DFT results

- Zr3Pt2AuAl3 (space group P-62m): PET-MAD-S 1.6 (machine-learned potential) (remark: doubtful: it relaxed to a cell whose proportions differ from the given one's by over 8%) average volume per atom 18.0 A^3/atom
- Ge4Si11C (space group Cm, No. 8), neutral V_Ge defect (site 2 of 4), simulation box of 32 atoms: DFT-HSE06 electronic density of states near the Fermi level (within about 0.4 eV) 0.119 states/eV per atom
- HfMoSi4 (hafnium molybdenum silicide) (space group P4/mmm, No. 123), neutral V_Si defect (9-fold site), 24-site supercell, all Δμ = 0 relative to the elemental phases: DFT-HSE06 (remark: doubtful: it includes the strain energy of another functional's geometry) formation enthalpy 2.16 eV
- Hf2Pt2S3Se5 (space group Cm, No. 8), two-dimensional (2D) nanosheet, 2 ML: optB88-vdW (remark: doubtful) valence band maximum below the vacuum level 5.53 eV
- 4H-Ge, Cu_Ge defect (site 2 of 2), sublattice concentration 1/32: DFT-HSE06 (remark: doubtful: the cell isn't fully relaxed) computed E_LUMO − E_HOMO 0.000 eV
- KInO2 (potassium indium oxide) (space group R-3m, No. 166), neutral V_K defect, 28-site supercell, all Δμ = 0 relative to the elemental phases: optB86b-vdW (remark: doubtful: it includes the strain energy of another functional's geometry) formation enthalpy 3.66 eV
- Sr2Bi3 (space group Pnna), neutral O interstitial, 40-atom cell, Bi-rich: DFT-HSE06 (remark: doubtful: it includes the strain energy of another functional's geometry) formation enthalpy -2.29 eV
- CdZn3Te4 (cadmium zinc telluride) (space group P1, No. 1), neutral V_Zn defect (site 1 of 3), simulation box of 32 atoms: DFT-r2SCAN mean outward relaxation of the nearest neighbours around the defect -0.102 Å, max. displacement of host atoms 0.172 Å